Formula	Space group	Case	Functional	Result
tetragonal MgLa6In	#123	-	r2SCAN	density of states within about 0.2 eV of the Fermi level 1.284 states/eV per atom
In3Sn	Pmmn	-	PBE	density of states within about 0.2 eV of the Fermi level 0.512 states/eV per atom
PbSi3C2Ge2	P3m1	-	PBEsol	density of states within about 0.2 eV of the Fermi level 0.209 states/eV per atom
orthorhombic Nb3Al5	#47	(001) plane strained biaxially by +0.75%	PBEsol	density of states within about 0.2 eV of the Fermi level 0.530 states/eV per atom; mean in-plane stress, positive in tension 1.546 GPa
Ti2IrCu	P21/m	on the lattice of Ti2CoCu	r2SCAN	density of states within about 0.2 eV of the Fermi level 0.810 states/eV per atom
tetragonal LaZn2GaAs	#129	-	WC	density of states within about 0.2 eV of the Fermi level 0.281 states/eV per atom
hcp Al	-	-	PBE+D3(BJ)	density of states within about 0.2 eV of the Fermi level 0.401 states/eV per atom; mean Fermi velocity 14.77 10⁵ m/s
tetragonal NiCuAl2	#99	-	LDA	density of states within about 0.2 eV of the Fermi level 0.310 states/eV per atom; mean Fermi velocity 6.679 10⁵ m/s
tetragonal IrAl6	#139	-	LDA (VWN)	density of states within about 0.2 eV of the Fermi level 0.344 states/eV per atom
trigonal WSiC2	#156	(10-10) plane strained biaxially by +2.4%	r2SCAN	density of states within about 0.2 eV of the Fermi level 0.358 states/eV per atom
C15 HfW2	Fd-3m	-	PBE	density of states within about 0.2 eV of the Fermi level 0.440 states/eV per atom
tetragonal NaBe2Ge2	#129	in the CaBe2Ge2 lattice	r2SCAN	density of states within about 0.2 eV of the Fermi level 0.270 states/eV per atom
rutile-type MoO2	-	-	PBE	density of states within about 0.2 eV of the Fermi level 0.350 states/eV per atom
tetragonal W2MoGe3Si3	#107	(001) plane strained biaxially by -2%	revTPSS	density of states within about 0.2 eV of the Fermi level 0.193 states/eV per atom; energy relative to the unstrained cell 17.95 meV/atom; mean in-plane stress, positive in tension -10.38 GPa
rhombohedral ordered Hf0.5Zr0.5Se2	#166	(0001) plane strained biaxially by +1.5%	PBEsol	density of states within about 0.2 eV of the Fermi level 0.320 states/eV per atom; energy relative to the unstrained cell 6.379 meV/atom; mean in-plane stress, positive in tension 3.266 GPa
rhombohedral AuCoSe2	#160	-	PBE	density of states within about 0.2 eV of the Fermi level 0.851 states/eV per atom; mean Fermi velocity 3.605 10⁵ m/s; elastic constant C11 83.09 GPa; elastic constant C12 110.7 GPa; elastic constant C13 63.68 GPa; elastic constant C33 124.5 GPa